First-principles data

a-In–Ga–Zn–O with cation ratio In:Ga:Zn = 2:1:2, 28 In atoms, defect-free, quenched sample 7 / DFT (r2SCAN) (remark: not checked against measurements; a learned potential made the glass) / initial-state ΔBE(In 1s), avg. of the 3 atoms bonded to 4 O vs. avg. of all In: 0.18 eV / initial-state ΔBE(In 1s), avg. of the 9 atoms bonded to 5 O vs. avg. of all In: 0.04 eV / initial-state ΔBE(In 1s), avg. of the 16 atoms bonded to 6 O vs. avg. of all In: -0.06 eV
In<sub>2</sub>O<sub>3</sub> in the amorphous state, 72 In atoms, defect-free, quenched sample 6 / DFT (r2SCAN) (remark: not checked against measurements; a learned potential made the glass) / initial-state ΔBE(In 1s), avg. of the 3 atoms bonded to 4 O vs. avg. of all In: 0.25 eV / initial-state ΔBE(In 1s), avg. of the 25 atoms bonded to 5 O vs. avg. of all In: 0.16 eV / initial-state ΔBE(In 1s), avg. of the 43 atoms bonded to 6 O vs. avg. of all In: -0.11 eV